According to DFT-PBEsol, Ca3WO6 (space group P21/c) (+2.4% biaxial strain in the (100) plane, other dimensions held) has a wavenumber of the lowest-lying optical phonon at the Brillouin zone centre (negative if imaginary) of 58.20 cm^-1. At the DFT-PBEsol level, ordered Zr0.75Ti0.25O2 (space group P-43m) shows a wavenumber of the lowest-lying optical phonon at the Brillouin zone centre (negative if imaginary) of 141.6 cm^-1. According to vdW-DF2, L10 FeNi (space group P4/mmm) ((110)-plane biaxial strain: +1%) has a wavenumber of the lowest-lying optical phonon at the Brillouin zone centre (negative if imaginary) of 165.0 cm^-1. According to DFT-r2SCAN, Ag2B2SeTe3 (space group C2) has a wavenumber of the lowest-lying optical phonon at the Brillouin zone centre (negative if imaginary) of 28.94 cm^-1. At the DFT (LDA) level, GaCo2Ru (space group Fm-3m) shows a wavenumber of the lowest-lying optical phonon at the Brillouin zone centre (negative if imaginary) of 182.0 cm^-1. At the DFT-r2SCAN level, ordered In0.8Ga0.2Sb (space group I-4) shows a wavenumber of the lowest-lying optical phonon at the Brillouin zone centre (negative if imaginary) of 53.04 cm^-1, a direction-averaged lattice contribution to the thermal conductivity at 300 K of 11.75 W m-1 K-1, an in-plane (⊥ c) lattice thermal conductivity at 300 K of 11.89 W m-1 K-1, a c-axis phonon thermal conductivity κph at T = 300 K of 11.45 W m-1 K-1 and an isotopically pure lattice thermal conductivity κ_pure at 300 K, averaged over x, y and z of 11.80 W m-1 K-1. At the DFT-PBEsol level, MgAg2GeS2Te2 (space group Fmm2) shows a wavenumber of the lowest-lying optical phonon at the Brillouin zone centre (negative if imaginary) of 30.89 cm^-1. According to DFT-PBEsol, AlAg2Eu2 (space group Immm) has a wavenumber of the lowest-lying optical phonon at the Brillouin zone centre (negative if imaginary) of 71.64 cm^-1. At the PET-OMat-S (machine-learned potential) level, RhTiP (space group F-43m) shows a wavenumber of the lowest-lying optical phonon at the Brillouin zone centre (negative if imaginary) of 270.8 cm^-1, a direction-averaged lattice contribution to the thermal conductivity at 300 K of 31.52 W m-1 K-1 and an isotopically pure lattice thermal conductivity κ_pure at 300 K, averaged over x, y and z of 32.08 W m-1 K-1. According to MACE-MPA-0 (machine-learned potential), Zn3GaCu2 (space group P-4m2) has a wavenumber of the lowest-lying optical phonon at the Brillouin zone centre (negative if imaginary) of 76.09 cm^-1. According to DFT-r2SCAN, Cd2Hg2ZnTe5 (space group Cm) has a wavenumber of the lowest-lying optical phonon at the Brillouin zone centre (negative if imaginary) of 20.74 cm^-1. At the SevenNet-l3i5 (machine-learned potential) level, MgIn2HfO6 (space group R3) (-1.5% uniaxial strain along [11-20]) shows a wavenumber of the lowest-lying optical phonon at the Brillouin zone centre (negative if imaginary) of 116.1 cm^-1. At the rVV10 level, VSc3O4Br4 (space group Fmm2) (at a pressure of 1.5 GPa) shows a wavenumber of the lowest-lying optical phonon at the Brillouin zone centre (negative if imaginary) of 57.48 cm^-1. At the DFT-PBEsol level, Mg3BaSe4 (space group P63/mmc) shows a wavenumber of the lowest-lying optical phonon at the Brillouin zone centre (negative if imaginary) of 31.82 cm^-1, a relative permittivity εr (electronic contribution, averaged over directions) of 6.845, a mean long-wavelength refractive index of 2.616 and a linear birefringence (e-ray index minus o-ray index) of 0.131. According to MACE-MPA-0+D3(BJ) (machine-learned potential), LiCsSeO4 (space group F-43m) has a wavenumber of the lowest-lying optical phonon at the Brillouin zone centre (negative if imaginary) of -91.38 cm^-1. According to DFT-PBEsol, HfSi2 (space group P6222) (lattice parameters set to VSi2 values) has a wavenumber of the lowest-lying optical phonon at the Brillouin zone centre (negative if imaginary) of 103.2 cm^-1. At the DFT-PBEsol level, Rh3Nb2Mg (space group P4/mmm) shows a wavenumber of the lowest-lying optical phonon at the Brillouin zone centre (negative if imaginary) of 85.25 cm^-1. At the HISS level, alpha-Ti (space group P63/mmc) (-1.2% biaxial strain in the (10-10) plane) shows a wavenumber of the lowest-lying optical phonon at the Brillouin zone centre (negative if imaginary) of -28.24 cm^-1. At the MACE-MPA-0 (machine-learned potential) level, Os2S5 (space group C2/m) shows a wavenumber of the lowest-lying optical phonon at the Brillouin zone centre (negative if imaginary) of 56.16 cm^-1. According to PET-MAD-S 1.6 (machine-learned potential), ThLiNS (space group R-3m) has a wavenumber of the lowest-lying optical phonon at the Brillouin zone centre (negative if imaginary) of 86.19 cm^-1. According to rVV10, TaWV2S8 (space group Pmm2) (+1.6% biaxial strain in the (010) plane) has a wavenumber of the lowest-lying optical phonon at the Brillouin zone centre (negative if imaginary) of 22.40 cm^-1. According to DFT-PBEsol, Zn2BeMgS4 (space group P3m1) has a wavenumber of the lowest-lying optical phonon at the Brillouin zone centre (negative if imaginary) of 56.26 cm^-1. At the DFT-r2SCAN level, Ga2SbB2P5 (space group Cm) shows a wavenumber of the lowest-lying optical phonon at the Brillouin zone centre (negative if imaginary) of 60.51 cm^-1. According to N12-SX, IrCa2H5 (space group I4mm) (lattice parameters set to Sr2IrH5 values) has a wavenumber of the lowest-lying optical phonon at the Brillouin zone centre (negative if imaginary) of 106.4 cm^-1. At the MACE-MPA-0 (machine-learned potential) level, AlZn2MgCa (space group I-4m2) shows a wavenumber of the lowest-lying optical phonon at the Brillouin zone centre (negative if imaginary) of 94.38 cm^-1. At the DFT-HSE06 level, Al2Sr3As3P (space group C2) (uniaxial [100] strain of +2.4%) shows a wavenumber of the lowest-lying optical phonon at the Brillouin zone centre (negative if imaginary) of 57.82 cm^-1. According to DFT-r2SCAN, LuScB2O6 (space group R-3) (on the lattice of LuAlB2O6) has a wavenumber of the lowest-lying optical phonon at the Brillouin zone centre (negative if imaginary) of 41.63 cm^-1, a relative permittivity εr (electronic contribution, averaged over directions) of 3.515, a mean long-wavelength refractive index of 1.875 and a linear birefringence (e-ray index minus o-ray index) of -0.077. At the DFT-PBEsol level, Mg5S4Te (space group I-4m2) (-2% biaxial strain in the (001) plane) shows a wavenumber of the lowest-lying optical phonon at the Brillouin zone centre (negative if imaginary) of 43.59 cm^-1, a relative permittivity εr (electronic contribution, averaged over directions) of 4.542, a mean long-wavelength refractive index of 2.131 and a linear birefringence (e-ray index minus o-ray index) of -0.002. According to DFT-HSE06, AlAuHf (space group P63/mmc) (lattice parameters set to NbAuAl values) has a wavenumber of the lowest-lying optical phonon at the Brillouin zone centre (negative if imaginary) of 46.52 cm^-1. At the SevenNet-0 (machine-learned potential) level, Sn2Pd2CuAg3 (space group Amm2) shows a wavenumber of the lowest-lying optical phonon at the Brillouin zone centre (negative if imaginary) of 44.49 cm^-1. According to MACE-MPA-0 (machine-learned potential), InCr4 (space group I4/m) has a wavenumber of the lowest-lying optical phonon at the Brillouin zone centre (negative if imaginary) of 141.8 cm^-1. According to DFT-HSE06, MnCu2SiSe4 (space group I-42m) ((001)-plane biaxial strain: -0.8%) has a wavenumber of the lowest-lying optical phonon at the Brillouin zone centre (negative if imaginary) of 56.89 cm^-1.